Calculated properties

La6In2GaGe (space group F222) was studied in OFR2 (remark: doubtful: it includes the strain energy of another functional's geometry), where its mixing energy relative to La3InGa and La3InGe in the Fmmm structure equals -3.068 meV atom⁻¹.